Task: estimate the DFT (PBEsol) result for CuC4N6 [P42/mnm] (remark: doubtful).
Answer: electron effective mass m* 5.60 m₀

Q: What does rVV10 give for C5H7N11O6 [P-1] (at 1 GPa)?
A: The distance from H to its farthest first-shell neighbor is 1.082 Å and the (V − V0)/V0 is -4.926 %.

Task: estimate the BEEF-vdW result for AlW2Ta [Fm-3m, No. 225] (keeping the TaW2Cu lattice).
Answer: calculated bandgap 0.00 eV

Task: estimate the r2SCAN meta-GGA result for Sn3Au2In2 [I4/mmm, No. 139].
Answer: ΔHf 0.05 eV atom⁻¹

Q: What does DFT (PBEsol) give for MnSb4Se7 [C2/m, No. 12] (↑↑↓ spin order)?
A: The nearest-neighbor distance averaged over all atoms is 2.689 Å.

Task: estimate the MACE-MPA-0 (machine-learned potential) result for Ni6TiSb [P4/mmm, No. 123].
Answer: ΔHf -0.30 eV atom⁻¹

Q: What does HSE06 hybrid DFT give for HgAgRbS2 [I-4m2, No. 119]?
A: The mean atomic volume is 26.1 A^3/atom.

Q: What does DFT (PBEsol) give for Ru2TaZrBa4O12 [R-3m, No. 166] (+1% equibiaxial strain in (0001))?
A: The max. atomic spin moment ms is 0.875 μ_B, the elastic strain energy is 1.889 meV/atom and the average in-plane stress (tensile positive) is 2.147 GPa.

Q: What does DFT (PBEsol) give for AuBa2N [R-3m, No. 166] (remark: without LO-TO splitting)?
A: The highest optical phonon frequency at Γ is 336 1/cm.

Q: What does HSE06 hybrid DFT give for Na2CdSiSeS3 [P2]?
A: The E − E(Cm ordering) is -0.067 meV/atom.

Q: What does HSE12s give for Mn3Mg3Se2Te4 [P3m1, No. 156]?
A: The calculated bandgap is 1.68 eV.

Q: What does HISS+SOC give for Ni2AuTe6 [P-31m]?
A: The calculated bandgap is 0.00 eV.